{"compound": "hexagonal GaS", "method": "a thermal average over PBEsol's bands (fitted to HSE06's)", "electron conductivity mass m*_c from the HSE06 band structure [m_0]": 0.578}